First-principles data

BaIrSnGe (P4/nmm) by PET-MAD-S 1.6 (machine-learned potential) -> formation energy -0.61 eV per atom
Nb6Zr2VCr3 (Cmmm) by PBEsol -> formation energy 0.13 eV per atom
MgNbCo2 (P4/mmm) by HSE06 (remark: doubtful: it includes the strain energy of another functional's geometry) -> formation energy -0.08 eV per atom
TaNbSn (I4mm) by r²SCAN+SOC -> formation energy -0.12 eV per atom
BaCaCdPAs (Cmc2_1) by HSE06 -> formation energy -1.08 eV per atom
Rh2PdSi2 (P4/mbm) by HSE06 (remark: doubtful: it includes the strain energy of another functional's geometry) -> formation energy -0.94 eV per atom
Cu2ZrS3 (P2_1/m) by r²SCAN+D3(BJ) -> formation energy -1.00 eV per atom
ZrMnGe (I4/mmm) by HSE06 (remark: doubtful: it includes the strain energy of another functional's geometry) -> formation energy -0.64 eV per atom
URuB4 (Cmmm) by r²SCAN-L (remark: doubtful: it includes the strain energy of another functional's geometry) -> formation energy -0.52 eV per atom
Ta4V5WC5 (P3m1) by r²SCAN+D3(BJ)-ATM -> formation energy -0.56 eV per atom
SnGeTe3S (P1) by PBEsol -> formation energy -0.08 eV per atom
V3Mo (Cmcm) by SevenNet-l3i5 (machine-learned potential) -> formation energy -0.09 eV per atom
ScSb3Se4S2 (Pm) by rev-vdW-DF2 -> formation energy -0.65 eV per atom
Ru4Ni3 (C2/m) by MS-PBEl (remark: doubtful: it includes the strain energy of another functional's geometry) -> formation energy 0.11 eV per atom
BaAg2F12 (P-4m2) by r²SCAN+D4 (remark: doubtful: it includes the strain energy of another functional's geometry) -> formation energy -1.52 eV per atom
La2FeCo3As2N2 (Cm) by PBEsol -> formation energy -0.83 eV per atom
CdSbSe2I (C2/m) by r2SCAN -> formation energy -0.55 eV per atom
CdHg4Te5 (I-4) by AM05 -> formation energy -0.21 eV per atom
Rh4P4Se3S (R3) by BEEF-vdW -> formation energy -0.60 eV per atom
KAgReBr5Cl (P1) by MACE-MPA-0 (machine-learned potential) -> formation energy -0.84 eV per atom
In5GaTeSe5 (Cm) by PBEsol+D3(BJ) (remark: doubtful: it includes the strain energy of another functional's geometry) -> formation energy -0.37 eV per atom
Pb8S5Se3 (Cm) by SevenNet-0 (machine-learned potential) -> formation energy -0.55 eV per atom
Sr2MgH6 (P-3m1) by PBEsol -> formation energy -0.49 eV per atom
RhAg2Zn5 (I4/mmm) by PET-MAD-S 1.6 (machine-learned potential) -> formation energy -0.19 eV per atom
ZrSnO4 (Pmma) by MACE-MPA-0 (machine-learned potential) -> formation energy -2.64 eV per atom
InBi2Se4 (R-3m), isolated sheet, 1-layer by HSE06+D3(BJ) (remark: doubtful: it includes the strain energy of another functional's geometry) -> formation energy -0.32 eV per atom
CoAu8 (I4/mmm) by PBEsol (remark: not the ground state; doubtful) -> formation energy 0.11 eV per atom
Cd2OS (I-42d) by r2SCAN -> formation energy -0.96 eV per atom
Ag5Al3 (C2/m) by HSE06 (remark: doubtful: it includes the strain energy of another functional's geometry) -> formation energy -0.05 eV per atom
HfWSi (Pnma) by LDA (remark: doubtful: it includes the strain energy of another functional's geometry) -> formation energy -0.66 eV per atom
Ni4AgPdSn8 (C2/m) by LDA (remark: doubtful: it includes the strain energy of another functional's geometry) -> formation energy -0.29 eV per atom
SrPdIn4 (Cmcm) by r²SCAN+SOC -> formation energy -0.55 eV per atom